DFT results

## bare (100) face of TiN, reaction [C5H7O2]* + Zr(NMe2)4 → NMe2* + [C5H7O2]Zr(NMe2)3* (Zr(NMe2)4 = tetrakis(dimethylamido)zirconium) at a full inhibitor layer of acetylacetone (enol) (bound by Hacac → C5H7O2* + ½ H2; 3.4 per nm²), less one molecule per cell,, 1.78 nm² supercell, gas pressure 10 Pa
transition-state theory on optB88-vdW//r2SCAN+rVV10 results
remark: not checked against measurements; from a constrained structure, not a true saddle; other bonds change too; the top may be a constrained point on the way into the layer; with estimated vibrations
log10 of the backward rate constant (s⁻¹) at 250 °C: 0.2